Formula  System  Theory  Remark  Effective piezoelectric coefficient d33,f of a clamped film along the film normal [pm/V]
Sr-doped polar orthorhombic HfO₂ (Pca2₁) with Sr on 3.12% of cation sites and charge-compensating vacancies on 1.56% of O sites  (001) thin film under +3% epitaxial strain, equal biaxial, one Hf₃₁SrO₆₃ SQS supercell, single-domain, Cartesian 1 along the longest lattice vector of the polar cell, 3 along +P with fluorite as the zero of polarization  DFT-PBEsol  not checked against measurements  -12.01
wz-GaN:Mg,Zr with 16.7% Mg and 16.7% Zr as percentages of all cation sites  (0001) film, ε_xx = ε_yy = -2%, single SQS cell (Ga₃₂Mg₈Zr₈N₄₈), single ferroelectric domain  r2SCAN+rVV10  this method missed its lab check  4.35